When Ba1 Fe4 O8 Sr1 (#162) is calculated with r2SCAN+U, the density is 4.59 g/cm³ and the energy above competing phases is -4 meV/atom.

We ran DFT-r2SCAN on Ba4YCuW2O12 (R-3m) and found that its volume is 14.4 Å³/atom.

We ran DFT-r2SCAN on Rh2 Si1 (#140) and found that its bulk modulus is 246 GPa.

We ran r2SCAN+rVV10, without spin-orbit coupling, over all directions on RaLaAuS3 (Cmcm) and found that its mean electron effective mass is 0.34 m_e.

When Ge1 O6 Si2 (#5) is calculated with DFT-HSE06, the computed band gap is 6.79 eV.

We ran r2SCAN, quasi-harmonic to first order on Cu3 Ga5 Y2 (#72) and found that its mean linear thermal expansion at 300 K by r2SCAN is 14.3 10⁻⁶/K, its mean linear thermal expansion from 300 to 1000 K by r2SCAN is 14.8 10⁻⁶/K, its mean Grüneisen parameter at 300 K by r2SCAN is 1.81 and its thermal pressure coefficient at 300 K by r2SCAN is 4.21 MPa/K.

We ran DFT-HSE06 on Al1 P1 Si2 (#122) and found that its volume is 20.6 Å³/atom.

When a (101̄0)-oriented surface of Fe1 Hf6 Pb2 (#189) is calculated with DFT-r2SCAN (remark: on (10−10), with the saddle 0.77 eV below the gas), the barrier to splitting gaseous H2O in r2SCAN is 0.00 eV.

When a Niᵢ center in wurtzite-stannite Ag₂HgSnS₄ is calculated with the study of a defect (r2SCAN+rVV10, against HSE06's band edges), the defect's formation energy in mid-gap, under the growth that favours it is 1.69 eV and the interstitial's formation energy in mid-gap, from its element is 0.71 eV.

We ran r2SCAN's harmonic phonons on Sc2In4O9 (P-3c1) and found that its zero-point shift of the gap at a fixed lattice, with r2SCAN's phonons is -345 meV and its shift of the gap at 300 K at a fixed lattice, with r2SCAN's phonons is -422 meV.

When YMnSi (Pnma) is calculated with DFT-r2SCAN, the formation energy is -0.66 eV/atom.

When Bi5 La3 Mg1 (#193) is calculated with DFT-PBEsol, the shear modulus is 18 GPa and the Young's modulus is 50 GPa.

When K1 O3 V1 (#57) is calculated with r2SCAN+rVV10, the formation energy is -2.57 eV/atom. In the lab, K1 O3 V1 (Pbcm) shows a formation enthalpy of -1170 kJ/mol (orthorhombic).

We ran r2SCAN+U+rVV10 on Ga2 Mn3 O8 (#12) and found that its volume is 10.5 Å³/atom.

We ran DFT-HSE06 on Al4 C4 Ge1 (#186) and found that its computed band gap is 1.63 eV.

We ran DFT-r2SCAN on the (103) surface of Ca2Pd3 (Immm) and found that its surface energy is 1.03 J/m2.

When Ga1 In7 P8 S8 Zn8 (#160) is calculated with B3LYP, the formation energy is -0.66 eV/atom.

We ran HSE06+D3 on MgHgZn2Se4 (I-42m) and found that its computed band gap is 2.08 eV.

We ran DFT-r2SCAN on the (201) surface of Hf3TiN (C2/m) and found that its surface energy is 2.00 J/m2.

When Al7 Ga24 N32 Y1 (#1) is calculated with r2SCANh, the formation energy is -0.90 eV/atom.

When Al3 Cu4 O32 S8 Sc1 (#12) is calculated with r2SCANh, the formation energy is -1.76 eV/atom.

When Mg2In2Se4S (P-3m1) is calculated with the study of doping limits (r2SCAN+rVV10, against HSE06's band edges), the n-type doping limit below the conduction-band bottom is -0.02 eV, the p-type doping limit above the valence-band top is 0.84 eV and the higher doping limit is 0.84 eV.

We ran r2SCAN+U on Ca1 O8 V3 (#11) (remark: the magnetic order is undecided) and found that its net magnetic moment is 0.08 μB/atom.

When a (101)-oriented surface of Cu4 K1 S3 (#123) is calculated with DFT-r2SCAN, the work function is 3.93 eV.